Crystal	Symmetry	Method	Lowest zone-centre optic mode frequency (negative when imaginary) [1/cm]
rhombohedral Sr2PdAl	R3m, rhombohedral	PET-OMat-S (machine-learned potential)	73.70